| Crystal | System | Theory | Remark | Result |
|---|---|---|---|---|
| aqueous cleavage of the B-O bond of B(OH)2-OH by H2O2 (keeping its O-O bond) | with 3 extra explicit water molecules and 1 M etchant, via an associative route | r²SCAN-D4/SMD//B3LYP-D4 | this method missed its lab check; in ωB97M-V/SMD it lies below a neighboring minimum, so is no barrier from that side | first transition-state free energy with respect to infinitely separated reactants (boron–oxygen bond formation and hydrogen transfer, 25 °C) 45.5 kJ/mol; free energy of the hydrogen-transfer transition state TS2 with respect to the isolated reactants at 25 °C 38.0 kJ/mol |
| attack of aqueous HF on Si(SiH$_3$)$_2$(OH)–H (molecular model of Si) with Si–H bond rupture | with 3 extra explicit water molecules and 1 M etchant, via an associative route | ωB97M-V/SMD//B3LYP-D4 | this method missed its lab check; in ωB97M-V/SMD it lies below a neighboring minimum, so is no barrier from that side | ΔG(separated reactants → TS1) for Si-F formation with 2 H transfers at 25 °C 57.4 kJ/mol |
| aqueous SiF$_3$-SnH$_3$ + OH⁻ reaction (Si–Sn cleavage, SiGeSn cluster model) | with 3 extra explicit water molecules and 1 M etchant, via an associative route | DLPNO-CCSD(T)/CBS//B3LYP-D4 plus ωB97M-V/SMD solvation | this method missed its lab check; no saddle was found, so a constrained structure stands in for it; in ωB97M-V/SMD it lies below a neighboring minimum, so is no barrier from that side | first transition-state free energy with respect to infinitely separated reactants (silicon–oxygen bond formation and hydrogen transfer, 25 °C) 35.7 kJ/mol |
| F⁻ attack on a Si(GeH$_3$)$_2$F-GeH$_3$ cluster representing SiGe with Si–Ge bond rupture in aqueous medium | with 3 extra explicit water molecules and 1 M etchant, via an associative route | LC-ωPBE-D3(BJ)/SMD//B3LYP-D4 | this method missed its lab check; no saddle was found, so a constrained structure stands in for it; in ωB97M-V/SMD it lies below a neighboring minimum, so is no barrier from that side | first transition-state free energy referenced to the reactants at infinite separation (silicon–fluorine bond formation, 25 °C) 34.9 kJ/mol; free-energy change at 25 °C on going from the isolated reactants to the third transition state (formation of the Si-O bond) 72.9 kJ/mol |
| Si–F bond scission via acid hydrolysis with H$_3$O⁺(aq) in the post-halogen-etch silicon model cluster SiH(SiH$_3$)$_2$–F | with 3 extra explicit water molecules and 1 M etchant, via an associative route | PBE0-D3(BJ)/SMD//B3LYP-D4 | this method missed its lab check; no saddle was found, so a constrained structure stands in for it; probably too high, as the hydronium must stay beside the bond | first transition-state free energy referenced to the reactants at infinite separation (silicon–oxygen bond formation, 25 °C) 73.6 kJ/mol |
| the aqueous oxidation of the Ge-Si bond of Ge(OSiH3)3-SiH3 (a cluster model of SiGe under its native oxide) by H2O2 | 3 further explicit waters, etchant at 1 mol/L, multistep oxidation | PBE0-D3(BJ)/SMD//B3LYP-D4 | this method missed its lab check; in ωB97M-V/SMD it lies below a neighboring minimum, so is no barrier from that side | first transition-state free energy with respect to infinitely separated reactants (silicon–oxygen bond formation and hydrogen transfer, 25 °C) 57.0 kJ/mol |
| Ge-Ge bond cleavage by NH$_3$ in the germanium cluster model GeH$_2$(GeH$_3$)-GeH$_3$ in water | 3 more waters included explicitly, 1 mol dm⁻³ etchant, proceeds directly with no adduct | ωB97M-V/C-PCM//B3LYP-D4 | this method missed its lab check; no saddle was found, so a constrained structure stands in for it; in ωB97M-V/SMD it lies below a neighboring minimum, so is no barrier from that side | G$_{rel}$ of the first TS (Ge-N forming, Ge-Ge breaking) at 25 °C, referenced to the free reactants 142.3 kJ/mol |
| aqueous cleavage of the Si-O bond of Si-OH at a corner of the cube Si8O12, whose other corners bear H (a cluster model of SiO2) by HF2⁻ | with 3 extra explicit water molecules and 1 M etchant, via an associative route | ωB97M-V/SMD//B3LYP-D4 | this method missed its lab check; in ωB97M-V/SMD it lies below a neighboring minimum, so is no barrier from that side | first transition-state free energy with respect to infinitely separated reactants (silicon–fluorine bond formation and hydrogen transfer, 25 °C) -1.2 kJ/mol |
| Si–O bond rupture in the SiF$_3$-OSi(NH$_2$)$_3$ cluster model of silicon oxynitride on acid hydrolysis by H$_3$O⁺ in aqueous medium | with 3 extra explicit water molecules and 1 M etchant, via an associative route | ωB97M-V/SMD//B3LYP-D4 | this method missed its lab check; no saddle was found, so a constrained structure stands in for it | first transition-state free energy referenced to the reactants at infinite separation (silicon–oxygen bond formation, 25 °C) 4.7 kJ/mol |
| aqueous oxidation of the Si-Si bond of SiH2-SiH2 in the ring SiH2(SiH2)3 (a cluster model of amorphous silicon) by peracetic acid | reactants plus 3 explicit H2O, etchant conc. 1 M, multistep oxidative route | LC-ωPBE-D3(BJ)/SMD//B3LYP-D4 | this method missed its lab check; in ωB97M-V/SMD it lies below a neighboring minimum, so is no barrier from that side | ΔG(separated reactants → TS1) for Si-O formation with 2 H transfers at 25 °C 81.9 kJ/mol |
| aqueous reaction between H$_3$PO$_4$ and Si(OH)$_3$-CH$_2$SiH$_3$ (a cluster analogue of SiC or SiCO) that breaks the Si–C linkage | extra explicit H2O: 3, etchant: 1 mol/L, mechanism: dissociative | LC-ωPBE-D3(BJ)/SMD//B3LYP-D4 | this method missed its lab check; in ωB97M-V/SMD it lies below a neighboring minimum, so is no barrier from that side | Gibbs free energy of the first transition state (H transfer) relative to the separated reactants at 25 °C 142.6 kJ/mol; Gibbs energy of the Si–C cleavage/H-transfer transition state (TS2) at 25 °C measured from the reactants at infinite separation 139.1 kJ/mol; ΔG‡ for H transfer via TS3 measured from the separated reactants at 25 °C 128.7 kJ/mol |
| aqueous-phase Ge-O bond scission by HBr in the SiGe oxide model cluster Ge(OH)$_3$-OSiH$_3$ | explicit solvation by 3 extra waters, 1 molar etchant in preassociated form, associative channel | PBE0-D3(BJ)/SMD//B3LYP-D4 | this method missed its lab check; in ωB97M-V/SMD it lies below a neighboring minimum, so is no barrier from that side | ΔG(separated reactants → TS1) for Ge-Br formation with 2 H transfers at 25 °C 39.0 kJ/mol |
| aqueous-phase Si–Cl bond cleavage by H2O in a SiH(SiH$_3$)$_2$–Cl cluster representing silicon after halogen etching | neat H₂O, associative path, 3 added explicit H₂O | r²SCAN-D4/SMD//B3LYP-D4 | this method missed its lab check; no saddle was found, so a constrained structure stands in for it | first transition-state free energy referenced to the reactants at infinite separation (silicon–oxygen bond formation, 25 °C) 29.8 kJ/mol |
| aqueous-phase reaction of HF$_2$⁻ with GeF$_3$-GeH$_3$ (Ge cluster model) that breaks the Ge-Ge bond | with 3 extra explicit water molecules and 1 M etchant, via an associative route | r²SCAN-D4/SMD//B3LYP-D4 | this method missed its lab check; no saddle was found, so a constrained structure stands in for it | first transition-state free energy referenced to the reactants at infinite separation (germanium–fluorine bond formation, 25 °C) 30.2 kJ/mol |
| the aqueous oxidation of the Si-Si bond of Si(OSiH3)3-SiH3 (a cluster model of silicon under its native oxide) by HO2⁻ | 3 further explicit waters, etchant at 1 mol/L, multistep oxidation | ωB97M-V/SMD//B3LYP-D4 | this method missed its lab check; no saddle was found, so a constrained structure stands in for it | first transition-state free energy referenced to the reactants at infinite separation (silicon–oxygen bond formation, 25 °C) 36.4 kJ/mol |
| aqueous-phase hydrolysis of the Si-Ge linkage by water in the SiH(OH)$_2$-GeH$_3$ cluster representing SiGe | neat H₂O, associative path, 3 added explicit H₂O | PBE0-D3(BJ)/SMD//B3LYP-D4 | this method missed its lab check; in ωB97M-V/SMD it lies below a neighboring minimum, so is no barrier from that side | first transition-state free energy referenced to the reactants at infinite separation (silicon–oxygen bond formation, 25 °C) 54.3 kJ/mol; ΔG‡ for H transfer via TS3 measured from the separated reactants at 25 °C 58.6 kJ/mol; G$_{rel}$ of the 4th TS (H transfer, 25 °C, zero at separated reactants) 39.9 kJ/mol |
| aqueous cleavage of the Ti-N bond of Ti(OOH)(OH)2-NHTi(OH)3 (a cluster model of titanium nitride in peroxide) by HO2⁻ (keeping its O-O bond) | pathway with the entering group first bound to the metal, at 1 M etchant with 3 more explicit waters | PBE0-D3(BJ)/SMD//B3LYP-D4 | this method missed its lab check; no saddle was found, so a constrained structure stands in for it; includes the metal's uptake of water; the metal may hold too few waters; forms with a further bridge, which can be much lower, were left out | first transition-state free energy referenced to the reactants at infinite separation (titanium–oxygen bond formation, 25 °C) -30.7 kJ/mol |
| attack by H$_2$O$_2$, with retention of its O–O bond, that ruptures the Ge–O bond of a Ge(OH)$_3$-OGeH$_3$ cluster representing GeO$_2$ in aqueous medium | with 3 extra explicit water molecules and 1 M etchant, via an associative route | PBE0-D3(BJ)/SMD//B3LYP-D4 | this method missed its lab check; the vibrations don't confirm a saddle | first transition-state free energy referenced to the reactants at infinite separation (germanium–oxygen bond formation, 25 °C) 51.4 kJ/mol |
| F⁻ attack on a Si(OH)$_3$-NHSi(CH$_3$)$_3$ cluster representing SiCN with Si–N bond rupture in aqueous medium | with 3 extra explicit water molecules and 1 M etchant, via an associative route | ωB97M-V/C-PCM//B3LYP-D4 | this method missed its lab check; in ωB97M-V/SMD it lies below a neighboring minimum, so is no barrier from that side | first transition-state free energy referenced to the reactants at infinite separation (silicon–fluorine bond formation, 25 °C) 48.0 kJ/mol |
| splitting of the silicon–hydrogen bond of Si(GeH$_3$)(SiH$_3$)$_2$–H (a cluster mimicking SiGe) by solvent water | neat H₂O, associative path, 3 added explicit H₂O | r²SCAN-D4/SMD//B3LYP-D4 | this method missed its lab check; in ωB97M-V/SMD it lies below a neighboring minimum, so is no barrier from that side | ΔG(separated reactants → TS1) for Si-O formation with 2 H transfers at 25 °C 97.4 kJ/mol |
| Si-H bond cleavage in SiH(GeH$_3$)F-H (SiGe cluster model) by aqueous HF$_2$⁻ | with 3 extra explicit water molecules and 1 M etchant, via an associative route | ωB97M-V/SMD//B3LYP-D4 | this method missed its lab check; in ωB97M-V/SMD it lies below a neighboring minimum, so is no barrier from that side | first transition-state free energy with respect to infinitely separated reactants (silicon–fluorine bond formation and hydrogen transfer, 25 °C) 21.2 kJ/mol |
| aqueous-phase scission of the silicon–germanium bond in SiH(GeH$_3$)(SiH$_3$)-GeH$_3$ (a molecular model for SiGe) by HF | with 3 extra explicit water molecules and 1 M etchant, via an associative route | r²SCAN-D4/SMD//B3LYP-D4 | this method missed its lab check; in ωB97M-V/SMD it lies below a neighboring minimum, so is no barrier from that side | ΔG(separated reactants → TS1) for Si-F formation with 2 H transfers at 25 °C 74.1 kJ/mol; ΔG‡ for H transfer via TS3 measured from the separated reactants at 25 °C 90.1 kJ/mol |
| the aqueous cleavage of the Ge-H bond of GeH(GeH3)F-H (a cluster model of germanium) by HF | 3 further explicit waters, etchant at 1 mol/L, associative path | ωB97M-V/SMD//B3LYP-D4 | this method missed its lab check; in ωB97M-V/SMD it lies below a neighboring minimum, so is no barrier from that side | ΔG(separated reactants → TS1) for Ge-F formation with 2 H transfers at 25 °C 43.2 kJ/mol |
| Si nitride Si-N bond cleavage by F⁻ (SiF$_3$-NHSiH$_3$ cluster, water as solvent) | with 3 extra explicit water molecules and 1 M etchant, via an associative route | ωB97M-V/SMD//B3LYP-D4 | this method missed its lab check; in ωB97M-V/SMD it lies below a neighboring minimum, so is no barrier from that side; the vibrations don't confirm a saddle | first transition-state free energy referenced to the reactants at infinite separation (silicon–fluorine bond formation, 25 °C) 19.8 kJ/mol |